Simulation summary

We ran hybrid DFT (HSE06) on an O vacancy (charge +1; the missing O was bonded to 2 Ga and 2 Zn; nearest metals Ga at 1.8 Å, Zn at 2.0 Å, Zn at 2.3 Å, Ga at 2.4 Å and Ga at 3.6 Å) in a-InGaZnO4 obtained at a quenching rate of 3 K ps⁻¹ (remark: not checked against measurements; a learned potential made the glass) and found that its ΔE vs. the mean of the q+1 and q−1 charge states (state q never stable if ΔE > 0) is 1.31 eV.
When an O vacancy (charge +1; the missing O was bonded to 1 In and 3 Ga; nearest metals Ga at 1.6 Å, Ga at 1.8 Å, Ga at 2.3 Å, In at 2.4 Å and Ga at 3.2 Å) in amorphous In-Ga-Zn oxide (In:Ga:Zn = 1:3:2) is calculated with hybrid DFT (HSE06) (remark: not checked against measurements; a learned potential made the glass), the ΔE vs. the mean of the q+1 and q−1 charge states (state q never stable if ΔE > 0) is 0.93 eV.
When an O vacancy holding one H (charge 0; as H on metal; the missing O was bonded to 2 Ga and 1 Zn; nearest metals Zn at 1.8 Å, Ga at 1.9 Å, Zn at 2.5 Å, Ga at 2.8 Å and Ga at 3.3 Å) in amorphous Ga-Zn-O with Ga:Zn = 1:1 is calculated with hybrid DFT (HSE06) (remark: not checked against measurements; a learned potential made the glass), the ΔE vs. the mean of the q+1 and q−1 charge states (state q never stable if ΔE > 0) is 0.56 eV.
When an O vacancy holding one H (charge 0; as H on metal; the missing O was bonded to 2 Ga and 1 Zn; nearest metals Ga at 1.8 Å, Zn at 2.0 Å, Ga at 2.4 Å, Zn at 2.5 Å and Zn at 3.1 Å) in amorphous In-Ga-Zn-O (In:Ga:Zn = 1:3:6) is calculated with hybrid DFT (HSE06) (remark: not checked against measurements; a learned potential made the glass; it may ionize in a larger cell), the ΔE vs. the mean of the q+1 and q−1 charge states (state q never stable if ΔE > 0) is 0.70 eV.
We ran hybrid DFT (HSE06) on an O vacancy (charge +1; the missing O was bonded to 3 In and 1 Zn; nearest metals Zn at 1.9 Å, In at 2.1 Å, In at 2.4 Å, In at 2.7 Å and Zn at 3.6 Å) in amorphous In-Ga-Zn-O (In:Ga:Zn = 1:1:2) (remark: not checked against measurements; a learned potential made the glass; it may ionize in a larger cell) and found that its ΔE vs. the mean of the q+1 and q−1 charge states (state q never stable if ΔE > 0) is 0.46 eV.
When an O vacancy holding one H (charge 0; as H on metal; the missing O was bonded to 3 Ga; nearest metals Ga at 1.7 Å, Ga at 1.8 Å, Ga at 2.2 Å, Ga at 3.4 Å and Ga at 3.5 Å) in amorphous In-Ga-O with In:Ga = 1:5 is calculated with hybrid DFT (HSE06) (remark: not checked against measurements; a learned potential made the glass; it may ionize in a larger cell), the ΔE vs. the mean of the q+1 and q−1 charge states (state q never stable if ΔE > 0) is 0.65 eV.
We ran hybrid DFT (HSE06) on an O vacancy (charge +1; the missing O was bonded to 2 Ga and 1 Zn; nearest metals Ga at 1.5 Å, Zn at 2.3 Å, Ga at 2.4 Å, Ga at 3.0 Å and Zn at 3.5 Å) in amorphous Ga-Zn-O with Ga:Zn = 5:1 (remark: not checked against measurements; a learned potential made the glass) and found that its ΔE vs. the mean of the q+1 and q−1 charge states (state q never stable if ΔE > 0) is 0.75 eV.